{"formula": "CaSb", "sg": "P6_3/mmc", "case": "+3% biaxial strain in the (0001) plane", "xc": "SG4", "remark": "doubtful: the k-mesh, or the interpolation on it, may be too coarse", "energy relative to the unstrained cell [meV/atom]": 15.49, "mean in-plane stress, positive in tension [GPa]": 2.453}
{"formula": "indium(I) bromide (InBr)", "sg": "Cmcm", "case": "-4.5% biaxial strain in the (010) plane", "xc": "AM05", "energy relative to the unstrained cell [meV/atom]": 15.86, "mean in-plane stress, positive in tension [GPa]": -1.815}
{"formula": "Pb2LiCuS2F2", "sg": "P-4m2", "case": "-1.2% biaxial strain in the (001) plane", "xc": "CHGNet 0.3.0+D3(BJ) (machine-learned potential)", "energy relative to the unstrained cell [meV/atom]": 0.777, "mean in-plane stress, positive in tension [GPa]": -0.698}
{"formula": "Mo2RhNi", "sg": "Pmmn", "case": "+0.75% biaxial strain in the (001) plane", "xc": "MACE-MPA-0 (machine-learned potential)", "energy relative to the unstrained cell [meV/atom]": 2.336, "mean in-plane stress, positive in tension [GPa]": 3.496}
{"formula": "CoNi3Si8", "sg": "Cmmm", "case": "+0.75% biaxial strain in the (010) plane", "xc": "GFN1-xTB (tight binding)", "energy relative to the unstrained cell [meV/atom]": 0.422, "mean in-plane stress, positive in tension [GPa]": 0.436}
{"formula": "β-beryllium oxide", "case": "-0.5% biaxial strain in the (001) plane", "xc": "Tersoff (force field)", "energy relative to the unstrained cell [meV/atom]": 0.750, "mean in-plane stress, positive in tension [GPa]": -3.001}
{"formula": "FeCo2B", "sg": "Pnma", "case": "+1.2% biaxial strain in the (010) plane", "xc": "PET-OMat-S (machine-learned potential)", "energy relative to the unstrained cell [meV/atom]": 2.489, "mean in-plane stress, positive in tension [GPa]": 3.515}
{"formula": "Ni7Si", "sg": "Fm-3m", "case": "+2.4% uniaxial strain along [111], other dimensions held", "xc": "SevenNet-l3i5 (machine-learned potential)", "energy relative to the unstrained cell [meV/atom]": 6.014, "uniaxial stress, positive in tension [GPa]": 7.298}
{"formula": "ordered Hf0.5Zr0.25Ti0.25O2", "sg": "C2/m", "case": "+1% biaxial strain in the (001) plane", "xc": "MACE-MPA-0 (machine-learned potential)", "energy relative to the unstrained cell [meV/atom]": 2.192, "mean in-plane stress, positive in tension [GPa]": 2.825}
{"formula": "Hg3SSe2", "sg": "P3m1", "case": "+1% uniaxial strain along [0001]", "xc": "Stillinger-Weber (force field)", "energy relative to the unstrained cell [meV/atom]": 0.543, "uniaxial stress, positive in tension [GPa]": 0.645}
{"formula": "Ni3Cu3Ga2", "sg": "Pmmm", "case": "+3% biaxial strain in the (010) plane, other dimensions held", "xc": "PET-OMat-S (machine-learned potential)", "energy relative to the unstrained cell [meV/atom]": 20.80, "mean in-plane stress, positive in tension [GPa]": 8.748}
{"formula": "Au3In", "sg": "Pmmn", "case": "+1.5% biaxial strain in the (001) plane", "xc": "MACE-MPA-0 (machine-learned potential)", "energy relative to the unstrained cell [meV/atom]": 1.705, "mean in-plane stress, positive in tension [GPa]": 0.935}
{"formula": "C2H6N10O2", "sg": "P-1", "case": "+2% biaxial strain in the (001) plane, other dimensions held", "xc": "r²SCAN+D4", "energy relative to the unstrained cell [meV/atom]": 1.296, "mean in-plane stress, positive in tension [GPa]": 1.094}
{"formula": "beta-Y2NCl3", "sg": "C2/m", "case": "+2.4% uniaxial strain along [010], other dimensions held", "xc": "PET-OMAD-S (machine-learned potential)", "energy relative to the unstrained cell [meV/atom]": 3.705, "uniaxial stress, positive in tension [GPa]": 2.175}
{"formula": "BaCuZn2", "sg": "Cmcm", "case": "+2% biaxial strain in the (100) plane", "xc": "DFT (PBEsol)", "energy relative to the unstrained cell [meV/atom]": 3.314, "mean in-plane stress, positive in tension [GPa]": 1.253}
{"formula": "delafossite AgInO2", "sg": "R-3m", "case": "-1% biaxial strain in the (11-20) plane", "xc": "PET-OMAD-S+D3(BJ) (machine-learned potential)", "energy relative to the unstrained cell [meV/atom]": 2.405, "mean in-plane stress, positive in tension [GPa]": -2.688}